Computed values

compound & symmetry & system & theory & remark & result \\
\hline
the aqueous conversion of [Sn(HSO4)(H2O)4]⁺ (roughly square pyramidal, singlet, ligand bound by 1 sulfuryl O, protonated at sulfuryl O) to [Sn(HSO4)(H2O)3]⁺ (seesaw, singlet, ligand bound by 1 sulfuryl O, protonated at sulfuryl O) & - & balanced by liquid water; ligand, in any protonation state: sulfate & r2SCAN-D4/SMD//B3LYP-D4 with no outer waters & not checked against measurements & standard Gibbs energy change at 25 °C -6.3 kJ/mol \\
CH$_3$C(CH$_2$)CH$_3$ adsorbed on the (10$\bar{1}$1) facet of Ni$_2$Al$_3$ with Al as the terminating layer & - & - & detailed balance with unit sticking on RPBE//rev-vdW-DF2 & the same calculation in rev-vdW-DF2 missed its lab check on binding energies & desorption rate constant at 200 °C, log10(k/s⁻¹) 11.0; desorption rate constant at 300 °C, log10(k/s⁻¹) 12.1; desorption rate constant at 400 °C, log10(k/s⁻¹) 12.9 \\
gaseous Se(NHMe)(NEtMe) & - & name: (ethylmethylamido)(methylamido)selenium & G0W0@ωB97X-D3(BJ)//ωB97X-D3(BJ) & - & electron binding energy of occupied level 7, numbered downward from the highest with degenerate levels taken together 13.6 eV; electron binding energy of occupied level 8, numbered downward from the highest with degenerate levels taken together 14.4 eV; electron binding energy of occupied level 9, numbered downward from the highest with degenerate levels taken together 15.0 eV; electron binding energy of occupied level 10, numbered downward from the highest with degenerate levels taken together 15.4 eV; electron binding energy of occupied level 11, numbered downward from the highest with degenerate levels taken together 15.8 eV; electron binding energy of occupied level 12, numbered downward from the highest with degenerate levels taken together 16.5 eV \\
monoclinic hafnium dioxide & - & N–Ti defect pair (N$_{i}$–Ti$_{Hf}$), net spin 1 μB at charge -2 and 0 μB at charge -3, in a metastable form at charge -2 & hybrid DFT (HSE06) & one charge is never the lowest (negative U); the same atoms are lower as another defect; the host also self-traps holes; such barriers missed their lab check, and real ones can be far lower & Marcus activation energy for hole capture by the defect in charge state -3 0.18 eV \\
vanadium aluminum carbide (V$_2$AlC) & P6$_3$/mmc, #194 & vacancy-assisted Ca migration, on Al's site, paired with a vacancy of Al & DFT (r2SCAN) & - & m_Ca at the TS 0 μB; relaxation volume ΔV$_{rel}$ at the transition state 12.0 Å3; minimum Ca-V distance at the transition state 2.64 Å; minimum Ca-Al distance at the transition state 2.87 Å \\
(111)-oriented bixbyite In$_2$O$_3$ with a bare surface & - & surface In atom (bonded to 5 O, and to F of the adsorbate; 0.9 Å below the adsorbate-free surface's top heavy atom) beside reacted WF6 (split into F5W (on In and O) and F (on In)), coverage 0.56 per nm² & r2SCAN on r2SCAN+rVV10 geometries & other products may be lower & ground-state QTAIM charge of In 1.95 e; q$_{Bader}$(In) with the core hole (hole charge included) 2.40 e \\
Si0.5Ge0.5(100)-(2×1), with one H on each dimer atom, after adsorbing 2.4 HCl per nm² & - & 1.23 nm² cell & r2SCAN+rVV10 & a rebuilt layer, which a real surface needn't reach; one random arrangement of the alloy & initial-state mean Bader charge of the surface silicon atoms that go on to bond 1 added H 0.07 e; final-state mean Bader charge of surface silicon bonded to 1 added H 0.79 e; mean bond length before surface modification of the Si–Ge and Si–Si backbonds that stay unbroken (surface Si that binds 1 of the added H atoms) 2.386 Å; avg. length of intact Si–Ge/Si–Si back bonds, after modification, surface Si with 1 added H 2.374 Å \\
amorphous InGaO_x (In/Ga = 1/1) & - & O atom (bonded to 2 In and 2 Ga; to 1 In and 2 Ga without the defect; 3.56 Å from the defect) at an O vacancy holding one H (charge -1; as H on metal; the missing O was bonded to 3 In and 1 Ga; nearest metals Ga at 1.9 Å, In at 2.4 Å, In at 2.6 Å, In at 2.7 Å and In at 3.1 Å) & LAK on r2SCAN geometries & such values missed their lab check; a learned potential made the glass; it may ionize in a larger cell; metals trap two of the electrons, and in HSE06 such forms are almost never as stable as charge +1; includes a lasting rearrangement of the glass & C_Q (e²qQ/h) of ¹⁷O -3.80 MHz \\
Ti3SiC2 & P63/mmc & Cd migration by the vacancy mechanism, on Si's site, paired with a vacancy of Si & optB86b-vdW on r2SCAN geometries & the same calculation in r2SCAN missed its lab check; diffusion in real samples may be far faster & activation energy for diffusion including the vacancy formation energy relative to bulk silicon 3.10 eV \\
β-Si$_3$N$_4$(0001) functionalized with NH$_2$ at 6.0/nm² and NH at 6.0/nm² & - & band of the rock of NH2 bonded to Si (mixed with the bend of NH bonded to two Si; the lower in wavenumber of 2 such; one mode per cell) at the reacting site before the step N-MoF5* + N2H4 → N-MoF4(NHNH2)* + HF (earlier: MoF6 binds at N-H and loses F as HF; one surface proton had also moved), 1.5 nm² cell & r2SCAN+rVV10 & not checked against measurements & infrared intensity I$_⊥$ (per cell, field perpendicular to the surface plane) 0.5 km/mol \\
interstitial Cl in amorphous In-Ga oxide (In:Ga = 1:2) & - & mean over sites & DD-PBE0 & a learned potential made the glass; not checked against measurements; a lower hop is often missed; one hop doesn't show how mobile it is & lowest Cl hopping barrier, q = -1 1.48 eV \\
rutile stannic oxide & - & Cd substituting for Sn (Cd$_{Sn}$), charge -1, spin 1/2, about C2h symmetry, nucleus: Sn with 6 O at 1.99 to 2.08 Å, 2.04 Å from the atom with the most spin, mean of 2 alike & hybrid DFT (HSE06) & - & N↑ − N↓ in the atom's Voronoi cell -0.003 electrons; net s-electron spin within the atom's projector augmented-wave sphere -0.004 electrons; p-orbital spin population in the atom's PAW sphere -0.002 electrons; atomic d spin population ρ$_d$ (PAW sphere) 0.001 electrons \\
2H-MoS2 & P63/mmc & Sc on Mo's site & DD-RSH-CAM + a hydrogenic model with r2SCAN's band mass & less sure for a partly filled d or f shell; this method missed its lab check & (0/-) defect level above the top of the valence band 0.09 eV; (0/-) defect level below the bottom of the conduction band 1.29 eV \\
reaction AlH$_3$(N(CH$_3$)$_3$)* → AlH$_3$* + N(CH$_3$)$_3$* on Mo(110) carrying 14.3 preadsorbed Al per nm² & - & 1.12 nm² cell & optB88-vdW//rev-vdW-DF2 & the same calculation in rev-vdW-DF2 missed its lab check on clean surfaces' barriers & activation energy (E$_a$) relative to the adsorbed reactant state 0.62 eV; transition-state energy relative to the gas-phase reactant -1.02 eV \\
4H-silicon carbide & - & vanadium substituting for Si neighboring Sc substituting for Si, 4H polytype, charge +1, spin 1/2, on the quasi-cubic site of Si and the quasi-cubic site of Si, about C1 symmetry, nucleus: Si with 4 C at 1.86 to 1.88 Å, 1.86 Å from the atom with the most spin, mean of 2 alike & r2SCAN on HSE06 geometries & the isotropic part lacks core polarization & ²⁹Si isotropic hyperfine coupling constant 25.4 MHz; anisotropic part b of the silicon-29 hyperfine interaction (where A∥ = a + 2b) -0.64 MHz \\
GaMe3 adsorbed on bare tetragonal W2N(001), of the β-Mo2N type & - & coverage 0.68 per nm², intact & r2SCAN+rVV10 & the surface is metastable, as it has a lower form; at best metastable, as a reacted form is lower in r2SCAN+rVV10 & net charge of the adsorbed species by Bader partitioning -0.06 e; adsorption-induced work function change -0.51 eV \\